According to r2SCAN+rVV10, atomic Cl adsorbed on hydroxylated wurtzite ZnO(10-10), with 3.0 terminal OH, 3.0 bridging OH and 3.0 H2O per nm² (surface coverage 0.75 /nm²) has a shortest bond from adsorbate Cl to surface Zn of 2.68 Å and a shortest hydrogen bond (O-H···Cl, from the surface's H to the acceptor) of 2.12 Å.